First-principles data

When SiH4 adsorbed on α-quartz SiO2(0001) with 9.7 F per nm² (coverage 0.70 per nm², intact) is calculated with CCSD(T)-corrected RPA+rSE//r2SCAN+rVV10 (remark: not checked against measurements), the adsorption energy (negative if bound) is -0.14 eV.
When CO on an a-HfO2 slab with a surface density of 6.7 F per nm² (coverage 0.84 per nm², intact) is calculated with r2SCAN+rVV10 (remark: not checked against measurements; one small patch, and a learned potential made the glass; the surface is metastable, as it has a lower form), the adsorption energy (negative if bound) is -0.63 eV.
When acetylacetone (enol) adsorbed on Si(100)-(2×1), with one OH and one H on each dimer, and every OH on the same side of the row (coverage 0.85 per nm², intact) is calculated with r2SCAN+rVV10 (remark: not checked against measurements; at best metastable, as a reacted form is lower in r2SCAN+rVV10), the adsorption energy (negative if bound) is -0.69 eV.
We ran RPBE-D3//r2SCAN+rVV10 on octafluorocyclobutane adsorbed on hydroxylated α-Al2O3(0001), with 15.3 bridging OH per nm² (coverage 0.73 per nm², intact) (remark: not checked against measurements) and found that its adsorption energy (negative if bound) is -0.32 eV.